compound & symmetry & functional & remark & ΔH$_{mix}$ relative to CoAg (P$\bar{6}$m2) and CoCu (P$\bar{6}$m2) [meV/atom] \\
\hline
Co2CuAg & Pmm2 & EAM (force field) & - & 29.15 \\
Co4CuAg3 & P-6m2 & WC & doubtful: it includes the strain energy of another functional's geometry & 23.27 \\